Within PBE, delta-WN(11-20) (7.1 Å thick film) is found to have an electronic density of states near the Fermi level (within about 0.2 eV) of 0.612 states/eV per atom. Within PBE+D3(BJ), a sheet of TaS2 in R-3m (3 layers) is found to have an electronic density of states near the Fermi level (within about 0.2 eV) of 0.480 states/eV per atom.